| Compound | Symmetry | Case | Functional | Result |
|---|---|---|---|---|
| IrRh₄ | - | (110)-oriented film, about 8 Å thick ({210} on the underlying cubic axes) | HSE12s | density of states within about 0.2 eV of the Fermi level 1.104 states/eV per atom |
| triclinic Y₂Nb₂C₃ | P1̄ | neutral missing carbon atom (next to 3 Nb and 3 Y), 35-atom cell, from the pure elements | MACE-MPA-0 (machine-learned potential) | formation energy 1.74 eV |